DFT results

Task: estimate the r²SCAN on r²SCAN+rVV10 geometries result for an isolated slab with 6 metal-atom layers built from bulk ferroelectric Pca21 HfO2 in the (001) orientation (1×2 slab, polar c axis, OH⁻ and H⁺ adsorbed on the positive and negative faces respectively (2 each), 1 Be-for-Hf substitution and 1 O vacancy, counts per 52 Å² cell, dopants mid-slab) (remark: not checked against measurements; the doped film is only metastable).
Answer: solution energy (taking up wurtzite BeO and giving off monoclinic HfO2) 1.990 eV per Be